Calculated properties

We ran r2SCAN meta-GGA on Ag2 S1 Se2 Te1 Y2 (Cm) (remark: doubtful) and found that its static k value is 17.8.
We ran DFT (PBEsol) on Rb2PtSe2 (Immm) (+1.2% biaxial strain in the (100) plane) and found that its static k value is 10.0.
We ran DFT (PBEsol) on Be1 Br4 Cu2 (I4̄2m) and found that its static k value is 6.1.
When SrRuCdH6 (Cm) is calculated with r2SCAN meta-GGA, the static k value is 14.2.
We ran r2SCAN meta-GGA on NaH3N3C3O3Cl (R3m) (-2.25% biaxial strain in the (0001) plane, other dimensions held) and found that its static k value is 4.0.
When K1 Sc1 Te2 (P3̄m1) is calculated with DFT (PBEsol) (remark: doubtful), the static k value is 16.9.
We ran DFT (PBEsol) on Ba1 K4 Se2 Sn1 Te2 (Pm) and found that its static k value is 10.0.
We ran r2SCAN meta-GGA on Li1 O2 Rb1 Zn1 (C2/m) and found that its static k value is 9.6.
We ran r2SCAN meta-GGA on Ge2 Pb1 Te3 (Cm) ((001) in-plane biaxial strain of +1%) (remark: doubtful) and found that its static k value is 43.9.
We ran r2SCAN meta-GGA on Cl4 Cu1 Ga1 (I4̄) (ε_biax = +2% in the (001) plane, all other strains zero) and found that its static k value is 4.8.
We ran DFT (PBEsol) on Ag1 I1 O3 (R3m) and found that its static k value is 12.9.
When Ge1 Mg1 S2 Se2 Zn1 (C2) is calculated with r2SCAN meta-GGA, the static k value is 8.5.